DFT results

Calculations on Na3AsSe4 in I-43m with ωB97X yield a calculated band-gap energy of 6.31 eV.

Calculations on Ti3Mo3Au2 in #155 with PBEsol (remark: doubtful) yield a bulk resistivity at room temperature of 154.6 μΩ cm.